Relaxed structures from a DFT study of the gas-phase ligand exchange Ga(C2H5)F2 + Zn(C2H5)2 → Ga(C2H5)2F + Zn(C2H5)F

They can include metastable forms and fragments. Learned potentials proposed many of the starting structures.

The products' complex (6 C, 2 F, 1 Ga, 15 H and 1 Zn atoms, singlet), relaxed in ωB97X-D3(BJ):
25
pbc="F F F"
Ga 0.459 1.643 -0.283
C 1.454 2.264 1.286
H 0.877 3.064 1.782
H 2.394 2.734 0.95
C 1.744 1.122 2.268
H 2.343 0.328 1.793
H 2.304 1.465 3.154
H 0.811 0.66 2.633
F -0.885 0.416 0.422
F 1.307 -0.046 -0.783
Zn -0.009 -1.287 -0.026
C -0.331 -3.197 0.191
H 0.567 -3.638 0.658
H -0.391 -3.643 -0.817
C -1.584 -3.543 1.006
H -2.499 -3.137 0.544
H -1.724 -4.634 1.097
H -1.535 -3.135 2.029
C -0.301 2.358 -1.941
H -1.015 3.16 -1.688
H 0.503 2.841 -2.521
C -0.987 1.269 -2.775
H -1.809 0.794 -2.214
H -1.417 1.668 -3.709
H -0.278 0.473 -3.056

The reactants' complex (6 C, 2 F, 1 Ga, 15 H and 1 Zn atoms, singlet), relaxed in ωB97X-D3(BJ):
25
pbc="F F F"
Ga 0.068 -0.77 -0.706
C 0.843 -2.282 -1.641
H 0.342 -3.194 -1.281
H 0.569 -2.176 -2.704
C 2.364 -2.375 -1.478
H 2.775 -3.22 -2.052
H 2.868 -1.461 -1.828
H 2.652 -2.526 -0.425
F 0.642 0.909 -0.792
F -1.589 -0.608 -0.092
Zn -0.856 1.47 1.254
C 0.292 0.309 2.383
H -0.315 -0.034 3.239
H 1.084 0.944 2.818
C 0.953 -0.911 1.734
H 0.202 -1.647 1.374
H 1.649 -0.621 0.919
H 1.587 -1.508 2.413
C -2.032 2.824 0.472
H -1.578 3.822 0.618
H -2.979 2.849 1.042
C -2.328 2.6 -1.018
H -1.403 2.605 -1.619
H -2.994 3.376 -1.438
H -2.815 1.626 -1.191
